DFT results

| Crystal | Space group | Theory | Result |
|---|---|---|---|
| Ga₄IrMg | C2/m | r2SCAN meta-GGA | mean Bader charge (Mg) 1.60 e; mean Bader charge (Ir) -1.63 e; mean Bader charge (Ga) 0.01 e |
| BaPtSn₃ | I4mm | r2SCAN meta-GGA | mean Bader charge (Ba) 1.27 e; mean Bader charge (Pt) -1.30 e; mean Bader charge (Sn) 0.01 e |
| IPZn₂ | I4̄2d | r2SCAN+rVV10 | mean Bader charge (Zn) 0.68 e; mean Bader charge (P) -0.87 e; mean Bader charge (I) -0.48 e |
| Ag₂Sc₂Y | Cmcm | r2SCAN meta-GGA | mean Bader charge (Y) 1.43 e; mean Bader charge (Ag) -1.70 e |
| Cu₃Y₃Zn | C2/m | r2SCAN meta-GGA | mean Bader charge (Y) 1.52 e; mean Bader charge (Cu) -1.29 e; mean Bader charge (Zn) -0.69 e |
| In₂Nb₂S₆Ta | R32 | r2SCAN+rVV10 | mean Bader charge (In) 0.66 e; mean Bader charge (Ta) 1.74 e; mean Bader charge (Nb) 1.58 e; mean Bader charge (S) -1.04 e |
| Pt3Cu2Ga | Cmmm | r2SCAN meta-GGA | mean Bader charge (Pt) -0.56 e; mean Bader charge (Cu) 0.38 e; mean Bader charge (Ga) 0.93 e |
| Ga₂Ni₂Zr | P4/nmm | r2SCAN meta-GGA | mean Bader charge (Zr) 1.68 e; mean Bader charge (Ni) -0.71 e; mean Bader charge (Ga) -0.12 e |
| Br₂CeCl₂ | P2/c | r2SCAN+rVV10 | mean Bader charge (Ce) 2.12 e; mean Bader charge (Br) -0.45 e; mean Bader charge (Cl) -0.61 e |
| InSc₈Zr₂ | C2/m | r2SCAN meta-GGA | mean Bader charge (Sc) 0.81 e; mean Bader charge (Zr) -1.95 e; mean Bader charge (In) -2.39 e |
| MgTaB4 | Immm | r2SCAN meta-GGA | mean Bader charge (Mg) 1.69 e; mean Bader charge (Ta) 1.52 e; mean Bader charge (B) -0.80 e |
| As₃Cu₄SbSr₂ | P4̄m2 | r2SCAN meta-GGA | mean Bader charge (Sr) 1.42 e; mean Bader charge (Cu) 0.01 e; mean Bader charge (Sb) -0.23 e; mean Bader charge (As) -0.88 e |